* CsSrCl3 (cesium strontium chloride) in #127, (100) face, 3.9 Å thin film: GGA-PBEsol surface energy 0.3 J/m2
* Ba4N2HBr in #166, (11-20) face, 8.0 Å thin film: GGA-PBEsol surface energy 0.3 J/m2
* YNiGe2 in #63, (100) face, 10.1 Å thin film: LDA (remark: doubtful: it includes the strain energy of another functional's geometry) surface energy 1.6 J/m2
* RuPd5GeSi2 in #38, (110) face, 5.2 Å thin film: r2SCAN+SOC (remark: doubtful: it includes the strain energy of another functional's geometry) surface energy 1.6 J/m2
* BaCu2Si in #59, (100) face, 4.2 Å thin film: r2SCAN+SOC (remark: doubtful: it includes the strain energy of another functional's geometry) surface energy 0.9 J/m2
* Sc6Se5S in #12, (010) face, 11.4 Å thin film: GGA-PBEsol surface energy 0.9 J/m2
* perovskite LuGaO3 in #62, (100) face, 5.5 Å thin film: GGA-PBEsol surface energy 1.4 J/m2
* VRh3 in P63/mmc, (0001) surface, 10.7 Å film: OFR2 (remark: doubtful: it includes the strain energy of another functional's geometry) surface energy 2.6 J/m2
* BaSr2Cu in R-3m, (11-20) surface, 10.9 Å film: SevenNet-l3i5 (machine-learned potential) surface energy 0.2 J/m2
* Y3Zn2Al3 in #63, (110) face, 8.1 Å thin film: r²SCAN surface energy 1.4 J/m2
* TaFeGe in #62, (010) face, 3.8 Å thin film: r²SCAN (remark: doubtful: it includes the strain energy of another functional's geometry) surface energy 1.8 J/m2
* YInSn in #156, (11-20) face, 6.9 Å thin film: r²SCAN surface energy 0.7 J/m2
* CaZn2Si2 in #139, (100) face, 6.3 Å thin film: r2SCAN+D3(BJ)-ATM surface energy 1.2 J/m2
* La3Ni3Ge2 in #63, (010) face, 10.3 Å thin film: MACE-MPA-0 (machine-learned potential) surface energy 0.6 J/m2
* SrPtSb in #187, (11-20) face, 6.8 Å thin film: r²SCAN surface energy 1.0 J/m2
* YPt2In in #11, (010) face, 4.4 Å thin film: PET-MAD-S 1.6 (machine-learned potential) surface energy 1.1 J/m2
* MgB4 (magnesium tetraboride) in #62, (001) face, 14.8 Å thin film: GGA-PBEsol surface energy 2.4 J/m2
* Mg3Zn3S5Se in Cm, (010) surface, 5.9 Å film: HSE12 (remark: doubtful: it includes the strain energy of another functional's geometry) surface energy 0.6 J/m2
* SrCa2Ga2 in P4/mbm, (101) surface, 7.7 Å film: BLYP (remark: doubtful: it includes the strain energy of another functional's geometry) surface energy 0.5 J/m2
* CoNbGe2 in #129, (101) face, 13.5 Å thin film: HSE (remark: doubtful: it includes the strain energy of another functional's geometry) surface energy 2.0 J/m2
* RuPtNi2 in #123, (110) face, 7.4 Å thin film: WC (remark: doubtful: it includes the strain energy of another functional's geometry) surface energy 2.9 J/m2
* half-Heusler LiGaSi, (110) face, 22.6 Å thin film: HISS (remark: doubtful: it includes the strain energy of another functional's geometry) surface energy 1.0 J/m2
* WCoGe in #189, (10-10) face, 15.6 Å thin film: MACE-MPA-0 (machine-learned potential) surface energy 2.3 J/m2
* Ba3In2Ge2 in Immm, (100) surface, 11.2 Å film: GGA-PBEsol surface energy 0.8 J/m2